Within HISS, ScRhSnAl4 (space group P4/mmm, No. 123) (-0.5% biaxial strain in the (100) plane) is found to have a density of states within about 0.2 eV of the Fermi level of 0.232 states/eV per atom, an energy relative to the unstrained cell of 0.647 meV/atom and a mean in-plane stress, positive in tension of -1.210 GPa.